Simulation summary

[LDA] perovskite BaTiO3 with 6 Zr for Ti in 8 formula units, one quasi-random cell, stress-free, space group Cmc21, pseudocubic axes a ≤ b ≤ c (remark: not checked against measurements): lattice constant a = 4.092 Å, lattice constant b = 4.092 Å, lattice constant c = 4.123 Å, volume per formula unit = 69.04 Å³, mean bond angle at the anions that join octahedra = 171.4 degrees, largest deviation of a cell angle from 90° = 0.1 degrees
[optB88-vdW//r2SCAN+rVV10] amorphous TiO2 with 4.1 OH per nm², reaction O-H* + Ru(EtCp)2 → O-Ru(EtCp)* + EtCpH (Ru(EtCp)2 = bis(ethylcyclopentadienyl)ruthenium) at a full inhibitor layer of 3-hexyne (bound by hexyne + H* → C6H11*; 2.7 per nm²), 1.46 nm² cell (remark: not checked against measurements; one patch of a glass that a learned potential made): reaction energy (from the separated reactants to the adsorbed products) = 1.82 eV
[PBE0-D3(BJ)//ωB97X-D3(BJ)] gas-phase dissociative electron attachment e⁻ + InH(NMe2) → InH⁻ + NMe2 (remark: not checked against measurements): thermochemical threshold energy at 0 K = 0.67 eV
[PBEsol] C-doped antipolar orthorhombic Pbca Hf₀.₅Zr₀.₅O₂ with 12.5% of the cation sites occupied by C, cell and ions relaxed to zero stress, single Hf₁₄Zr₁₄C₄O₆₄ SQS cell (remark: not checked against measurements): energy relative to the polar Pca21 phase = -14.3 meV per formula unit